## Mn2VTe4 (space group No. 12)
r2SCAN + SOC results
orbital magnetic moment of manganese with spins along [1 0 0.14]: 0.035 μB
orbital magnetic moment of vanadium with spins along [1 0 0.14]: -0.052 μB
orbital magnetic moment of manganese with spins along [0.21 0 1]: 0.041 μB
orbital magnetic moment of vanadium with spins along [0.21 0 1]: 0.003 μB

## Bi2Se3 (space group No. 11), conduction-band electrons
r2SCAN + SOC results
remark: The undoped crystal's own electrons and holes change the coefficient by 10 μV/K or more up to 10¹⁸ per cm³ at 600 K and up to 10¹⁹ at 900 K, and the second set's often at heavier doping and lower temperature too. Those values hang on the gap, and on giving electrons and holes the same relaxation time. r2SCAN usually makes a gap too narrow. HSE06 gives these bands a gap of 0.62 eV
S at carrier concentration 1e+21 cm⁻³ and T = 300 K: -11 μV K⁻¹

## BaAg2O2 (space group No. 141), Cl dopant on an O site (Cl_{O}), in equilibrium with the phases into which the crystal would decompose
r2SCAN with HSE06 band edges results
remark: further charges may be stable
formation energy at the VBM for charge state +1: 0.65 eV

## AuHfN (space group No. 59), Mössbauer signal from 197Au nuclei
r2SCAN results
Mössbauer quadrupole splitting of gold: 4.00 mm/s
Vzz at the Au nucleus: 37.6 ×10²¹ V/m²
asymmetry parameter of the electric field gradient at Au: 0.16

## Ca4PtGa (space group No. 15)
r2SCAN results
Vzz at the Pt nucleus: -18.0 ×10²¹ V/m²
asymmetry parameter of the electric field gradient at Pt: 0.71

## La2Y2Au3 (space group No. 199)
r2SCAN results
Vzz at the Au nucleus: 21.8 ×10²¹ V/m²
asymmetry parameter of the electric field gradient at Au: 0.11
absolute value of eQV_zz/h at the gold nucleus: 288 MHz
Au NQR frequency ν_NQR (highest line): 144 MHz

## Sr2GaTaO6 (space group I4/m), at 300 K
r2SCAN results
frequency below which phonons contribute 50% of κL: 163 cm^-1
frequency below which phonons contribute 90% of κL: 384 cm^-1

## VPdPt (space group No. 44)
r2SCAN results
Vzz at the Pt nucleus: 10.6 ×10²¹ V/m²
asymmetry parameter of the electric field gradient at Pt: 0.08

## BaNiAtO6 (space group C2)
r2SCAN+U results
u_rms(At) along a at 298 K: 0.066 Å
√⟨u_b²⟩ of At at 298 K: 0.066 Å
root mean square atomic displacement (At, ∥ c, 298 K): 0.079 Å
u_rms(O) along a at 298 K: 0.098 Å
√⟨u_b²⟩ of O at 298 K: 0.099 Å
root mean square atomic displacement (O, ∥ c, 298 K): 0.106 Å

## GaNbO4 (space group No. 12), Cl dopant on an O site (Cl_{O}), site 4i at 0.14 0 0.02, in the growth that favours it most
r2SCAN with HSE06 band edges results
defect formation energy with EF halfway between the VBM and CBM: 0.38 eV

## Zr3Al4C6 (space group No. 166)
r2SCAN + SOC results
remark: The undoped crystal's own electrons and holes change the coefficient by 10 μV/K or more up to 10²¹ per cm³ at 300 K, up to 10²¹ at 600 K and up to 10²¹ at 900 K, and the second set's often at heavier doping and lower temperature too. Those values hang on the overlap, and on giving electrons and holes the same relaxation time. r2SCAN can close a real gap. HSE06 gives these bands no gap
intrinsic Seebeck coefficient at 600 K: 4 μV K⁻¹

## MnPd8Al2 (space group No. 71)
r2SCAN + SOC results
orbital moment per Mn atom (M ∥ a): 0.016 μB
m_orb(Mn) for M ∥ b: 0.016 μB